reaction dmap* → CH3CHCH2N(CH3)CH3* + O* on Al-terminated Ni2Al3(10-11), dmap: 1-dimethylamino-2-propoxide by rev-vdW-DF2 (remark: this method missed its lab check) => Ea from the adsorbed reactant 1.25 eV
amorphous Ga-Zn mixed oxide with a molar Ga-to-Zn ratio of 5:1, O atom (bonded to 3 Ga; 3.74 Å from the defect) at an O vacancy (charge +2; the missing O was bonded to 3 Ga; nearest metals Ga at 1.9 Å, Ga at 2.2 Å, Ga at 2.3 Å, Ga at 3.0 Å and Ga at 3.5 Å) by r2SCAN (remark: not checked against measurements; a learned potential made the glass; without the cell's charged background, about 0.2 eV higher per unit of positive charge; with the core hole its sign may differ) => O 1s binding energy shift in the initial-state approximation, relative to the O mean in the pristine film -0.11 eV, O 1s binding energy shift without final-state effects, relative to the same atom in the absence of the defect 0.13 eV
HCHO(ads) on Rh(111) precovered with cyclopentadienyl (Cp) groups at 1.9 per nm², 1.57 nm² surface supercell by RPBE//rev-vdW-DF2 (remark: the same calculation in rev-vdW-DF2 missed its lab check on clean surfaces) => adsorption energy, with more negative values meaning stronger binding -0.26 eV
non-crystalline In–Ga–Zn oxide with [In]:[Ga]:[Zn] = 10:1:1, O atom (bonded to 3 In and 1 Zn; 3.26 Å from the defect) at an O vacancy with one H 2.6 Å away (charge -1; as H on metal; the missing O was bonded to 3 In; the metals nearest to the vacant site are In at 1.9 Å, In at 2.2 Å, In at 2.3 Å, In at 2.9 Å and Zn at 3.2 Å) by r2SCAN (remark: not checked against measurements; a learned potential made the glass; it may ionize in a larger cell; metals trap two of the electrons, and in HSE06 such forms are almost never as stable as charge +1; without the cell's charged background, about 0.2 eV higher per unit of positive charge; with the core hole its sign may differ) => O 1s binding energy shift in the initial-state approximation, relative to the O mean in the pristine film -0.05 eV, O 1s binding energy shift without final-state effects, relative to the same atom in the absence of the defect -0.05 eV
hexagonal La₂O₃, Co_La defect, charge -1, spin 3/2, about C3v symmetry, nucleus: Co with 4 O at 2.00 to 2.08 Å, part of the defect and with the most spin by r2SCAN on HSE06 geometries (remark: transition-metal guests' couplings missed their lab check; the orbital term is left out, and may be large; in a test radical the isotropic part was over 25% off the all-electron value) => ⁵⁹Co isotropic hyperfine parameter a -91.4 MHz, ⁵⁹Co dipolar hyperfine term A_dip (A∥ = A_iso + 2A_dip) -47.9 MHz
the gas-phase ion-pair formation e⁻ + La(NH2)(NEtMe)2 → La(NEtMe)2⁺ (rearranged) + NH2⁻ + e⁻ by B2GP-PLYP-D3(BJ)//ωB97X-D3(BJ) (remark: not checked against measurements) => thermochemical onset at 0 K 7.76 eV
single adsorbed silver atom on a pseudomorphic silver double layer supported on Mo(110) by r2SCAN+rVV10 (remark: probably depends on the cell's size; the added element's arrangement is assumed) => dTS(ad–Ag), shortest, lowest-barrier hop 2.66 Å, adatom height at the transition state of the easiest hop, relative to the clean surface's outermost atom 2.19 Å, net Bader charge at the saddle point of the lowest-energy hopping path 0.01 e, absolute value of the Hirshfeld-projected spin moment on the adatom, easiest-hop TS 0.00 μB
non-crystalline In–Ga–Zn oxide with [In]:[Ga]:[Zn] = 1:1:2, O atom (bonded to 2 In and 2 Zn at 1.91 to 2.24 Å), melt-quench model no. 7, without defects by r2SCAN (remark: such values missed their lab check; a learned potential made the glass) => ¹⁷O QCC (C_Q) -1.94 MHz, asymmetry parameter η of the electric field gradient tensor 0.48
the first transition state in the aqueous cleavage of the Si-O bond of Si(OH)F2-OSiH3 (a cluster model of SiO2) by acid hydrolysis with H3O⁺, 1 further explicit water, etchant at 1 mol/L, associative path; at this point: Si-O forms by B3LYP-D4/C-PCM => Si-O bond distance (bond to the leaving group) 1.605 Å, imaginary frequency magnitude 141 cm^-1, silicon–oxygen separation along the forming bond 2.250 Å, ∠(forming bond, bond to LG) 82 °
a free-standing (100) film of 8 cation layers cut from tetragonal (P42/nmc) HfO2, indexed on a 3.6 × 3.6 × 5.2 Å cell, with 1 × (O replaced by NH) on each face per 37 Å² cell by r2SCAN+rVV10 (remark: not checked against measurements; it may have no barrier to the lower form; only metastable) => surface stress fxx (x along the 5.16 Å cell edge, tensile > 0) 1.82 N/m, surface stress f⊥ (perpendicular to the 5.16 Å cell edge, positive for tension) 7.54 N/m, shear surface stress abs(f12) (axis 1 along the 5.16 Å lattice vector) 0.20 N/m
non-crystalline In–Ga–Zn oxide with [In]:[Ga]:[Zn] = 1:3:2, O atom (neighbours Ga at 1.81 Å (which has 4 O), Zn at 1.93 Å (4 O), Zn at 1.95 Å (4 O); 2.73 Å from the defect) at an O vacancy with one H 3.6 Å away (charge -1; as H on metal; the missing O was bonded to 1 Ga and 3 Zn; the metals nearest to the vacant site are Zn at 1.2 Å, Ga at 1.6 Å, Zn at 2.4 Å, Ga at 3.0 Å and Ga at 3.5 Å) by LAK on r2SCAN geometries (remark: such values missed their lab check; a learned potential made the glass; metals trap two of the electrons, and in HSE06 such forms are almost never as stable as charge +1) => ¹⁷O QCC (C_Q) 5.12 MHz, asymmetry parameter η of the electric field gradient tensor 0.16
α-quartz SiO₂, (Ga_Si + Mg_Si) complex, ground-state structure at each charge state q by DD-r2SCAN (remark: the supercell may bias an open shell's anisotropy; not checked against measurements) => lowest eigenvalue of the elastic dipole tensor in charge state 0 (positive for lattice expansion) -8.0 eV, median of the three elastic dipole tensor eigenvalues for the defect with charge 0 (positive when the crystal tends to expand) 3.3 eV, elastic dipole tensor, max. principal value (q = 0, > 0 for expansion) 9.9 eV
reaction of adsorbed N₂H₄ with adsorbed I to form adsorbed NH₂NH and HI on the N-terminated (101̄1) surface of ε-TaN by harmonic transition-state theory on rev-vdW-DF2 (remark: this method missed its lab check on barriers) => log10 of the forward reaction rate per site in s⁻¹ at unit coverages and 200 °C -2.0, log10 of the forward reaction rate per site in s⁻¹ at unit coverages and 300 °C 0.6, log10 of the forward reaction rate per site in s⁻¹ at unit coverages and 400 °C 2.5, log10 of the reverse rate coefficient in s⁻¹ per surface site at 300 °C, for unit coverages of the reacting species 8.1
reaction Ti(CH₃)Cl₃* → Ti(CH₂)Cl₃* + H* on Si-terminated C54-TiSi₂(111) precovered with 17.6 H per nm², 1.36 nm² surface supercell by harmonic transition-state theory on r2SCAN+rVV10//rev-vdW-DF2 (remark: the same calculation in rev-vdW-DF2 missed its lab check on clean surfaces' barriers; the surface itself rearranges; the layer rearranges into a higher form than its reference, and a lower one may exist; it may split as it lands; the layer has a lower arrangement that the search missed; the search may have missed a lower arrangement of the layer; may include a further rebuilding of the surface; may be too fast, as any rise to the separated fragments isn't counted) => log10(k1/s⁻¹), forward step, T = 200 °C -2.1, log10(k1/s⁻¹), forward step, T = 300 °C 0.6, log10(k1/s⁻¹), forward step, T = 400 °C 2.4
unpassivated clean AlN(101̄0) surface, reaction Al(CH3)3(g) → Al(CH3)2* + CH3* (dissociative adsorption; Al(CH3)2 goes to the N atom and CH3 to the Al atom) at two top atoms that face each other across a trough (bare Al and bare N), surface cell area 1.23 nm² by rev-vdW-DF2//r2SCAN+rVV10 (remark: r2SCAN+rVV10 missed its lab check on barriers; the saddle may be that of another motion) => activation energy with respect to the adsorbed reactant 0.40 eV, transition-state energy relative to the separated reactants -2.31 eV, activation energy of the reverse reaction 0.72 eV
the aqueous cleavage of the Si-O bond of Si(CH3)(OH)2-OH (a cluster model of a low-k organosilicate) by water, 3 further explicit waters, in pure water, an alternative to the lowest path found, associative path by LC-ωPBE-D3(BJ)/SMD//B3LYP-D4 (remark: this method missed its lab check) => largest free energy barrier at 25 °C measured from the reactants or any preceding minimum 116.1 kJ/mol
the gas-phase abstraction Si(CH3)4 + NH2 → Si(CH2)(CH3)3 + NH3 by ωB97X-D3(BJ) => activation entropy ΔS‡ at 298 K and 1 bar for the doublet pathway from isolated reactants -117.9 J/(mol K), change in zero-point energy on going from the free reactants to the doublet transition state -2.4 kJ/mol
fluorinated bixbyite In2O3(111), with 3.4 F per nm², ligand transfer F* + SiHCl(CH3)2 → Cl* + SiHF(CH3)2, which hands Cl to a top In atom (originally bonded to 3 O and 3 F), 1.78 nm² cell by transition-state theory on rev-vdW-DF2//r2SCAN+rVV10 (remark: r2SCAN+rVV10 missed its lab check on barriers; the reagent may bind far more strongly at the surface's O) => log10 of the unimolecular rate constant in s⁻¹ at 150 °C, adsorbed state to transition state 2.6, log10 of the unimolecular rate constant in s⁻¹ at 250 °C, adsorbed state to transition state 4.4, log10 of the unimolecular rate constant in s⁻¹ at 350 °C, adsorbed state to transition state 5.6
alpha-Al₂O₃, (Ga_Al + Si_Al) complex, defect charge -1, C3 point symmetry by PBEsol at r2SCAN's lattice => average Si–O bond length over 6 bonds to the defect Si 1.817 Å
arsenic on the indium site near the HfO₂/InAs(001) interface (In-terminated InAs), interface 2: lower cation-terminated InAs(001) against HfO₂, depth in InAs: 0.9 Å, nearest neighbors of site: 2 As + 2 O by HISS (remark: one site in one model; one charge is only metastable; the same calculation in HSE06 missed its lab check) => (+2/+1) charge transition level above the VBM of InAs 0.94 eV, (+2/0) charge transition level above the VBM of InAs 0.84 eV, (+1/0) charge transition level above the VBM of InAs 0.74 eV
single-layer MoS₂ in which S has been replaced by F at a density of 1.4 per square nanometre, recoil ejection of MoF from the surface, E_kick = 15.72 eV away from the surface along its normal, on MoF as a whole incl. bridging ligands, single run, 5 Mo-S and 2 F-Mo anchoring bonds, Mo 1.58 Å below the topmost atom, 1.40 nm² cell, 0 K by r2SCAN molecular dynamics => change in MoF height from 0 to 109.09 fs 3.51 Å, change in MoF height from 0 to 132.84 fs 4.05 Å, change in MoF height from 0 to 158.99 fs 4.55 Å, change in MoF height from 0 to 191.4 fs 5.04 Å, change in MoF height from 0 to 230.63 fs 5.51 Å, change in MoF height from 0 to 282.94 fs 6.02 Å
amorphous In-Ga mixed oxide with a molar In-to-Ga ratio of 3:1, O atom (bonded to 1 In and 1 Ga; 2.71 Å from the defect) at interstitial H (charge +1; as a hydroxyl; nearest metals In at 2.5 Å, In at 2.7 Å, In at 2.9 Å, In at 3.0 Å and In at 3.1 Å) by r2SCAN (remark: such values missed their lab check; a learned potential made the glass) => ¹⁷O QCC (C_Q) -5.96 MHz, asymmetry parameter η of the electric field gradient tensor 0.68
baddeleyite (ZrO₂), (Ga_Zr + V_O) complex, ground-state structure at each charge state q by DD-r2SCAN (remark: not checked against measurements) => relaxation volume for q = +1, EF at the VBM -4.0 Å³, relaxation volume in charge state +1 with the Fermi level at the conduction band minimum -3.7 Å³, dE_f/dε_∥ ((001) biaxial strain, tension positive, charge state +1, EF = E_VBM) 146 meV/%, formation energy change per unit tensile strain under [100] uniaxial stress, q = +1, EF at the valence band maximum 43 meV/%
reaction Al(dmap)Cl* → Al(dmap)* + Cl* on Al/Cu-terminated η2-CuAl(001) (axes b < c < a), dmap: 1-dimethylamino-2-propoxide by optB88-vdW//rev-vdW-DF2 (remark: the same calculation in rev-vdW-DF2 missed its lab check; the saddle has no imaginary mode on a rigid slab) => Ea from the adsorbed reactant 0.42 eV